Simulation summary

| Formula | Symmetry | Case | Method | Electron-phonon interaction constant λ |
|---|---|---|---|---|
| Ti3N | P6_322, No. 182 | spin-orbit: if heavy | linear response in r2SCAN | 0.24 |